According to r2SCAN, interstitial H near the interface of Si4O5N2 on Si(001) (0.5 Å into the amorphous Si4O5N2 from interface 1, bonded to 1 Si at charge +1, bonded to 1 Si at charge -1) (remark: one site in one model; includes a wider rearrangement of the stack; a lower state of another sort isn't counted; the H stays a proton, with its electrons on the stack's own atoms; not converged with the cell's size; the same calculation in HSE06 missed its lab check) has a defect effective U parameter centered on charge state 0 of -1.34 eV.
At the r2SCAN level, an O atom (bonded to 3 In; 1.91 Å from the defect) at interstitial H (charge +1; as a hydroxyl; nearest metals In at 2.9 Å, In at 2.9 Å, In at 2.9 Å, In at 3.1 Å and In at 3.1 Å) in non-crystalline In₂O₃ (remark: not checked against measurements; a learned potential made the glass; without the cell's charged background, about 0.2 eV higher per unit of positive charge; with the core hole its sign may differ) shows an initial-state oxygen 1s core-electron binding energy minus its mean value in the film without defects of 0.22 eV and an initial-state O 1s core-level binding energy shift relative to the same atom in the defect-free structure of 0.33 eV.
At the r2SCAN (VASP) level, substitutional Mg on the In site at the (111) intrinsic stacking fault in InP (space group F4̄3m, no. 216) (q = -1, with respect to the same defect in the bulk on the polar fault's low-energy side) (remark: not checked against measurements; uncertain by about 0.005 eV from the potential step across the fault) shows a site energy at 0.4 Å from the fault center toward the cation face (hexagonal stacking) of 0.012 eV, a segregation energy E_seg (negative if favourable) in locally hexagonal stacking, 3.0 Å from the fault centre on the anion-face side of -0.002 eV, a relative energy of the site with local cubic stacking 3.9 Å from the fault midplane on the cation-face side of 0.029 eV and a relative energy of the site with local cubic stacking 10.7 Å from the fault midplane on the cation-face side of 0.032 eV.
According to CCSD(T)//ωB97X-D3(BJ), the reaction SnCl₃Br(g) + e⁻ → SnCl₂Br⁺(g) + Cl(g) + 2e⁻ (remark: not checked against measurements) has a thermodynamic threshold energy at 0 K of 12.05 eV.
According to transition-state theory on ωB97M-V//r2SCAN+rVV10, the reaction [C4H9O3P]H* + HfCl4 → [C4H9O3P]HfCl3* + HCl at a full inhibitor layer of butylphosphonic acid (bound by BuPO3H2 + H* → PC4H10O3* + H2; 5.1 per nm²), less one molecule per cell, on Si(100)-2×1:H, with a single H on every dimer atom (10 Pa gas pressure, 1.18 nm² cell) (remark: not checked against measurements; from a constrained structure, not a true saddle; the products lie above the transition state; with estimated vibrations) has a log10 of the site-normalized net reaction rate in s⁻¹ at 150 °C, with competing channels neglected of -1.1, a log10 of the site-normalized net reaction rate in s⁻¹ at 250 °C, with competing channels neglected of 0.9 and a log10 of the site-normalized net reaction rate in s⁻¹ at 350 °C, with competing channels neglected of 0.8.
According to DD-r2SCAN, Cuᵢ in monoclinic HfO₂ (spin magnetic moments of 1 and 0 μB in charge states 0 and -1, respectively) (remark: one charge is never the lowest (negative U); such values missed their lab check) has a classical (Franck-Condon) emission energy for radiative electron capture at charge 0 of 0.34 eV and a vertical photoionization energy for electron emission from charge state -1 of 2.36 eV.
According to PBE0-D3(BJ)//ωB97X-D3(BJ), the gas-phase DI channel e⁻ + CH₃CF=CH₂ → 2e⁻ + CH₃CCH₂ + F⁺ (parent molecule: 2-fluoropropene) has a thermodynamic threshold energy at 0 K of 22.65 eV.
At the r2SCAN level, a Ga atom (neighbours O at 1.82, 1.85, 1.87 and 1.91 Å; nearest metal Ga at 3.04 Å; 4.22 Å from the defect) at an O vacancy (charge +1; the missing O was bonded to 1 In and 2 Ga; nearest metals Ga at 2.2 Å, In at 2.3 Å, Ga at 2.9 Å, In at 2.9 Å and Zn at 3.6 Å) in non-crystalline InGaZnO₄ (remark: a learned potential made the glass; this form is never the stable one in HSE06) shows an atomic s spin population ρs in the PAW sphere of 0.003 electrons, a l = 1 projected spin population in the atom's PAW augmentation sphere of 0.003 electrons and an on-site d spin population (PAW sphere) of 0.001 electrons.
According to r2SCAN, Ni substituting for Al at the Σ5 (310)[001] symmetric tilt grain boundary in CsCl-type NiAl (1.29 solute atoms per nm²) has a d_min(Ni-Al) of 2.33 angstrom, a minimum Ni-Ni distance of 2.47 angstrom and a change in grain boundary normal expansion with respect to the clean boundary of -0.04 angstrom.
According to DD-r2SCAN + one-dimensional multiphonon theory with HSE06 coupling, Agᵢ in beta-N₄Si₃ (spin magnetic moments of 0 and 1 μB in charge states +1 and 0, respectively) (remark: from an extrapolated curve; other routes probably dominate; such values missed their lab check badly, and real capture can be far faster) has an electron capture cross section by direct multiphonon emission at 300 K for the defect in charge state +1 of 1.3e-16 cm².
At the r2SCAN level, Mn at the Σ3 (111)[1-10] symmetric tilt grain boundary in bcc Mo (substituting for Mo, 5.82 solute atoms per nm²) shows a d_min(Mn-Mo) of 2.31 angstrom, a Mn solute Bader net charge of -0.22 e and a change in grain boundary normal expansion with respect to the clean boundary of -0.30 angstrom.
According to B2GP-PLYP-D3(BJ)//ωB97X-D3(BJ), the gas-phase dissociative electron attachment e⁻ + PO2(OH) → PO(OH) + O⁻ (remark: not checked against measurements) has a thermodynamic threshold energy at 0 K of 3.51 eV.